{"compound": "Ti at the bcc Mo Σ9 (221)[1-10] symmetric tilt GB", "system": "1 solute atom per 0.89 nm²", "method": "r²SCAN", "remark": "not checked against measurements", "solute segregation energy at the fracture surface, lowest-energy site of both surfaces, relative to a substitutional site in bulk Mo (negative means attraction to the surface) [eV]": -0.17}